DFT results

Task: estimate the DFT-PBEsol result for MgZnSn2O6 [R3].
Answer: elastic constant C13 91.33 GPa, elastic constant C33 219.9 GPa, elastic constant C44 50.72 GPa, Poisson's ratio (Hill average) 0.320, longitudinal speed of sound in a polycrystal 6.276 km/s and transverse speed of sound in a polycrystal 3.232 km/s

Q: What does PBE+D3(BJ) give for trigonal Ga₄TeSeS₂ [P3m1, No. 156]?
A: The elastic constant C13 is 12.31 GPa, the elastic constant C33 is 36.27 GPa and the elastic constant C44 is 12.16 GPa.

Q: What does DFT-r2SCAN give for tetragonal SnSi₄Ge₅ [I4̄m2, No. 119]?
A: The elastic constant C13 is 48.81 GPa, the elastic constant C33 is 134.8 GPa, the elastic constant C44 is 66.71 GPa, the Poisson's ratio (Hill average) is 0.207, the Vickers hardness (empirical estimate) is 8.490 GPa and the longitudinal speed of sound in a polycrystal is 5.909 km/s.

Task: estimate the DFT-PBE result for tetragonal SnGeC₆ [P4̄2m, No. 111].
Answer: elastic constant C13 121.5 GPa, elastic constant C33 523.8 GPa, elastic constant C44 178.2 GPa, Poisson's ratio (Hill average) 0.198, Vickers hardness (empirical estimate) 25.10 GPa and longitudinal speed of sound in a polycrystal 8.788 km/s

Q: What does vdW-DF-cx give for tetragonal Al₂AsSb [P4̄m2, No. 115]?
A: The elastic constant C13 is 44.00 GPa, the elastic constant C33 is 88.59 GPa, the elastic constant C44 is 41.24 GPa, the Poisson's ratio (Hill average) is 0.268, the Vickers hardness (empirical estimate) is 4.905 GPa and the longitudinal speed of sound in a polycrystal is 5.108 km/s.

Q: What does DFT-PBEsol give for hexagonal NiPd [P6̄m2, No. 187]?
A: The elastic constant C13 is 152.1 GPa, the elastic constant C33 is 323.4 GPa, the elastic constant C44 is 53.21 GPa, the largest spin moment on one atom is 0.807 μB, the Drude plasma energy (mean over directions) is 6.025 eV and the Drude plasma energy (in the basal plane) is 6.007 eV.

Q: What does DFT-PBEsol give for tetragonal HfZn₂Al [P4/mmm, No. 123]?
A: The elastic constant C13 is 75.40 GPa, the elastic constant C33 is 191.6 GPa, the elastic constant C44 is 86.04 GPa, the Poisson's ratio (Hill average) is 0.230, the longitudinal speed of sound in a polycrystal is 4.969 km/s and the transverse speed of sound in a polycrystal is 2.942 km/s.

Q: What does DFT-r2SCAN give for WC-type molybdenum mononitride?
A: The elastic constant C13 is 240.4 GPa, the elastic constant C33 is 750.4 GPa, the elastic constant C44 is 126.5 GPa, the Poisson's ratio (Hill average) is 0.292, the longitudinal speed of sound in a polycrystal is 8.191 km/s and the transverse speed of sound in a polycrystal is 4.438 km/s.

Task: estimate the DFT-PBEsol result for tetragonal NiCuAl₂ [P4/mmm, No. 123].
Answer: elastic constant C13 134.6 GPa, elastic constant C33 194.2 GPa, elastic constant C44 119.1 GPa, Poisson's ratio (Hill average) 0.308, longitudinal speed of sound in a polycrystal 6.396 km/s and transverse speed of sound in a polycrystal 3.369 km/s